Calculated properties

HSE06 on r²SCAN+rVV10 geometries run on unsupported 6-cation-layer HfO2 (001) slab cleaved from the tetragonal P42/nmc phase, indexed on a 3.6 × 3.6 × 5.2 Å cell, with 1 NH3 taken up on each face per 25 Å² cell (remark: not checked against measurements; the film left that phase as it relaxed, and what it became depends on the search) finished: surface excess energy per unit area relative to the parent crystal and gaseous NH3 at 0 K, averaged over both sides = 0.418 J m-2, energy above the monoclinic bulk (space group P21/c), with NH3 referenced to the free molecule at 0 K = 265.3 meV per cation, reaction energy per NH3 taken up by the bare film (negative if exothermic) = -1.445 eV